Compound; Space group; System; Theory; Remark; Result; measured
Ni3PdAl4; #146; -; DFT (PBEsol); -; "density of states within about 0.4 eV of the Fermi level 0.361 states/eV per atom; energy of mixing from PdAl and NiAl in the P213 structure 21.99 meV/atom"; -
NbW2Rh3Al6; #65; -; hybrid DFT (HSE06); -; formation energy -0.7 eV per atom; -
Sr3Mg2Au4Ga2; P-3m1; neutral Sr vacancy (next to 6 Au, 3 Ga and 3 Mg), 44-atom cell, from the pure elements; DFT (r2SCAN); -; formation energy 2.4 eV; -
Sc6AlN7; #12; (1 0 0)-oriented surface, 9.8 Å thick film; DFT (PBEsol); -; surface energy 2.0 J/m²; -
Pd4AgSn; #12; -; DFT (PBEsol); -; lowest optical phonon at the zone centre (negative if imaginary) 103.1 cm⁻¹; -
Ba2SrCaTi4O12; #107; -; WC; -; computed band gap 1.8 eV; -
Be3ZnO4; #121; (1 0 0)-oriented surface, 10.0 Å thick film; MACE-MPA-0 (machine-learned potential); -; surface energy 2.7 J/m²; -
WRu2Si; #123; (1 1 0)-oriented surface, 6.0 Å thick film; DFT (PBEsol); -; work function 4.8 eV; -
Mg3Pd4Sb; #166; Ga_Sb defect, 1 in every 4 substituted; DFT (r2SCAN); -; density of states within about 0.4 eV of the Fermi level 0.316 states/eV per atom; -
UO2; #225; -; DFT (PBEsol); -; lattice constant a 5.351 Å; a = 5.47 Å (298 K)
Mg6STe4Se; #5; -; DFT (PBEsol); doubtful; hole mass (harmonic mean over directions) 0.541 m_e; -
In2AsSb; Pmc21; (110) surface, 7.7 Å film; DFT (PBEsol); -; electron affinity 4.0 eV; -